Within PBE+D3, thortveitite-type indium disilicate (-2.4% [100] uniaxial strain) is found to have an electron band mass of 0.36 mₑ.

monoclinic GaAlAsP (Pm, #6) was studied in DFT (PBE), where its electron band mass equals 0.31 mₑ.

monoclinic ZrSi5N8 (Pm, #6) was studied in GFN1-xTB (tight binding), where its lowest zone-center optical phonon frequency (negative if imaginary) equals 64.77 1/cm.

Within GFN1-xTB (tight binding), a 2D sheet of niobium disulfide is found to have a lowest zone-center optical phonon frequency (negative if imaginary) of 187.5 1/cm.